Simulation summary

Task: estimate the r²SCAN result for tetragonal MgPt6Al in P4/mmm.
Answer: mean Bader basin volume (Mg) 4.9 Å³, mean Bader basin volume (Pt) 18.2 Å³ and mean Bader basin volume (Al) 5.1 Å³

Q: What does r²SCAN give for Ta3Nb4Mo2 in C2/m?
A: The mean Bader basin volume (Ta) is 17.6 Å³, the mean Bader basin volume (Nb) is 16.9 Å³ and the mean Bader basin volume (Mo) is 18.1 Å³.